Computed values

Within r2SCAN + one-dimensional multiphonon theory with HSE06 coupling, a Sn-on-Hf substitution (Sn_Hf) in tetragonal HfSiO4 (I4_1/amd) (net magnetization 1 μB (q = -1), 0 μB (q = -2)) (remark: one charge is never the lowest (negative U); the repulsion is overstated; such values missed their lab check badly, and real capture can be far faster) is found to have a direct multiphonon capture cross-section at 300 K (electron capture at charge -1) of 3.6e-20 cm². Within r2SCAN + one-dimensional multiphonon theory with HSE06 coupling, interstitial O (O_i) in monoclinic ZrO2 (P2_1/c) (net magnetization 1 μB (q = -1), 0 μB (q = -2)) (remark: one charge is never the lowest (negative U); such values missed their lab check badly, and real capture can be far faster) is found to have a direct multiphonon capture cross-section at 300 K (electron capture at charge -1) of 1e-18 cm². The Ti-Li pair (Ti_Hf–Li_i) in monoclinic HfO2 (P2_1/c) (net magnetization 1 μB (q = 0), 2 μB (q = -1)) was studied in HSE06 + one-dimensional multiphonon theory (remark: near or past the s-wave limit, so it only shows fast capture; such values missed their lab check badly, and real capture can be far faster), where its direct multiphonon capture cross-section at 300 K (electron capture at charge 0) equals 3.6e-14 cm², its direct multiphonon capture cross-section at 150 K (electron capture at charge 0) equals 5.6e-14 cm², its direct multiphonon capture cross-section at 450 K (electron capture at charge 0) equals 2.7e-14 cm², its direct multiphonon capture coefficient at 300 K (electron capture at charge 0) equals 3.4e-07 cm³/s and its activation energy of the capture cross-section near 300 K (electron capture at charge 0) equals -0.02 eV. Within DD-r2SCAN + one-dimensional multiphonon theory with HSE06 coupling, an Ag-on-Ge substitution (Ag_Ge) in rutile GeO2 (M_tot = 0 μ_B at q = +1, M_tot = 1 μ_B at q = 0, metastable state at q = +1) (remark: other routes probably dominate; such values missed their lab check badly, and real capture can be far faster) is found to have a direct multiphonon capture cross-section at 300 K (hole capture at charge 0) of 2.1e-22 cm². Within HISS + one-dimensional multiphonon theory with HSE06 coupling, a La vacancy (V_La) in rhombohedral perovskite LaAlO3 (net magnetization 4 μB (q = +1), 3 μB (q = 0)) (remark: the spin is unsure; a real capture probably passes through an excited state; from an extrapolated curve; such values missed their lab check badly, and real capture can be far faster) is found to have a direct multiphonon capture cross-section at 300 K (hole capture at charge 0) of 5.5e-16 cm². Within r2SCAN + one-dimensional multiphonon theory with HSE06 coupling, a Cr-on-Ti substitution (Cr_Ti) in anatase TiO2 (net magnetization 1 μB (q = +1), 2 μB (q = 0)) (remark: from an extrapolated curve; other routes probably dominate; such values missed their lab check badly, and real capture can be far faster) is found to have a direct multiphonon capture cross-section at 300 K (electron capture at charge +1) of 1.3e-16 cm². Within DD-r2SCAN + one-dimensional multiphonon theory with HSE06 coupling, a Co-on-Ti substitution (Co_Ti) in tetragonal SrTiO3 (I4/mcm) (net magnetization 4 μB (q = -1), 3 μB (q = -2)) (remark: a real capture probably passes through an excited state; depends on the cell's size; may include a distortion of the host itself; from an extrapolated curve; other routes probably dominate; such values missed their lab check badly, and real capture can be far faster) is found to have a direct multiphonon capture cross-section at 300 K (hole capture at charge -2) of 1.9e-17 cm². A H interstitial (H_i) in MgO (net magnetization 0 μB (q = +1), 1 μB (q = 0)) was studied in HSE06 + one-dimensional multiphonon theory (remark: one charge is never the lowest (negative U); one vibration describes it poorly; from an extrapolated curve; other routes probably dominate; such values missed their lab check badly, and real capture can be far faster), where its direct multiphonon capture cross-section at 300 K (electron capture at charge +1) equals 2.7e-19 cm², its direct multiphonon capture cross-section at 150 K (electron capture at charge +1) equals 1.3e-19 cm², its direct multiphonon capture cross-section at 450 K (electron capture at charge +1) equals 3e-18 cm², its direct multiphonon capture coefficient at 300 K (electron capture at charge +1) equals 5.2e-12 cm³/s and its activation energy of the capture cross-section near 300 K (electron capture at charge +1) equals 0.12 eV.